Computed values

- VO2F in Cm: r2SCAN+U+rVV10 net moment 0.0 μB per atom
- Ca2YN2 in P-3m1: r2SCAN net moment 0.1 μB per atom